Computed values

[r2SCAN+rVV10] OH-terminated monoclinic HfO₂(-111) (2.3 terminal and 2.3 bridging OH nm⁻²), reaction O-H* + MoCl5 → O-MoCl4* + HCl (with that O pulled off the surface), lateral cell area: 1.31 nm² (remark: not checked against measurements; other bonds change too): reaction energy with the products still adsorbed, referenced to the separated reactants = -3.39 eV, overall reaction energy, separated reactants to separated products = -2.90 eV, energy of desorption of the volatile product = 0.48 eV